First-principles data

With MACE-MPA-0 (machine-learned potential), we obtain for InCoSc$_{2}$ [P4/mmm] (remark: without LO-TO splitting) a highest Γ-point phonon frequency of 226 cm^-1.

With GGA-PBEsol, we obtain for Si$_{3}$As$_{4}$ [P-43m] (remark: without LO-TO splitting) a highest Γ-point phonon frequency of 423 cm^-1.

Calculations on ZrPo [P63/mmc] (+0.5% uniaxial strain along [1-100]) with LDA (remark: without LO-TO splitting) yield a highest Γ-point phonon frequency of 174 cm^-1.

Calculations on Be2HgSe3 [Cc] with PET-OMAD-S+D3(BJ) (machine-learned potential) (remark: without LO-TO splitting) yield a highest Γ-point phonon frequency of 543 cm^-1.